DFT results

freestanding (101)-oriented Hf0.5Zr0.5O2 thin film 8 cation layers thick, cut from the ferroelectric orthorhombic Pca2_1 phase, polar axis c, Hf and Zr in alternate planes, with 1 HF taken up on each face per 37 Å² cell by r2SCAN+rVV10 (remark: not checked against measurements; it may have no barrier to the lower form; only metastable) => average cation Bader charge in cation layer 7 (counted from the positive polar surface) 2.66 e, average cation Bader charge in cation layer 8 (counted from the positive polar surface) 2.66 e